Compound  Symmetry  System  Method  Remark  Result
elementary step CH3CH2I* ⟶ CH2CH2I* + H* on a Rh(111) surface precovered with hexafluoroacetylacetonate at 1.3 nm⁻²  -  1.57 nm² cell, hfac: hexafluoroacetylacetonate  RPBE//rev-vdW-DF2  not checked against measurements; an adsorbed state may be short-lived  reaction energy relative to isolated adsorbed species, without coadsorbate interactions 0.39 eV
TiAlN2  I41/amd  B migration by the interstitial mechanism, on the way B takes a site of N and pushes that atom out, in the fastest direction, within the (001) plane  r2SCAN + harmonic transition-state theory  not checked against measurements; most of the impurity would be trapped at vacancies, so a measured diffusivity would be lower  log10 diffusivity (m²/s, T = 100 °C) -16.0; log10 diffusivity (m²/s, T = 400 °C) -12.1; log10 diffusivity (m²/s, T = 800 °C) -10.1; effective activation energy of diffusivity, −kB d(ln D)/d(1/T), at 400 °C 0.67 eV; log₁₀ of the diffusivity prefactor in m²/s at 400 °C -7.1
cobalt disilicide  Fm-3m, cubic  random substitution of cobalt by nickel, defect-to-lattice-site ratio 25.1:100, corresponding to 75% of the cobalt positions  r2SCAN on PBEsol geometries  -  density of states at the Fermi level 0.17 states/(eV atom)
antiparallel bilayer of BN sliding from Ab Ba to Ab Cb stacking  -  stacking order: bottom → top, anions: uppercase  optB86b-vdW  not checked against measurements; this method probably binds layers somewhat too strongly  interlayer binding energy (in Ab Ba stacking) 23.96 meV/Å²; sliding barrier (out of Ab Ba stacking) 5.61 meV per unit cell; sliding barrier per area (out of Ab Ba stacking) 1.028 meV/Å²; sliding barrier (out of Ab Cb stacking) 1.81 meV per unit cell